DFT results

[harmonic transition-state theory on rev-vdW-DF2] surface reaction MoO(NH2)Cl3(ads) → MoO(NH2)Cl2(ads) + Cl(ads) on the Mo/N-terminated (001) plane of β-Mo2N (remark: this method missed its lab check on barriers): log₁₀ of the forward rate constant k_f (s⁻¹) at 200 °C = 11.1, log₁₀ of the forward rate constant k_f (s⁻¹) at 300 °C = 11.5, log₁₀ of the forward rate constant k_f (s⁻¹) at 400 °C = 11.7, log10 k_b (s⁻¹ per site, unit coverages) at 300 °C = 3.8
[LDA on PBEsol geometries] ruthenium aluminide (space group Pm-3m, No. 221), O atoms dispersed at random in the lattice interstices, defect-to-lattice-site ratio 2.8:100: density of states at the Fermi level = 0.75 states/(eV atom)
[r2SCAN+rVV10 + harmonic transition-state theory on rescaled r2SCAN geometries and vibrations] Ti2N (space group P42/mnm), F migration by the interstitial mechanism, in the fastest direction, along [001], under 1 bar each of HF and H2, as if the solution stayed dilute and no compound formed (remark: not checked against measurements): log₁₀ of the permeability Φ (atoms m⁻¹ s⁻¹) at 400 °C = 17.6, log₁₀ of the permeability Φ (atoms m⁻¹ s⁻¹) at 800 °C = 17.6
[r2SCAN ΔSCF on HSE06 geometries] Al-doped HfO2/SiO2/Si(001), O atom (bonded to 2 Si at 1.63 to 1.64 Å with an angle of 146°; at the Si/SiO2 interface at the channel's upper face) in a stack (remark: atoms' shifts narrowly missed their lab check; one small model of the interface): O 1s binding energy shift with respect to the average peak position within the amorphous SiO2 on the upper surface of the channel = -1.09 eV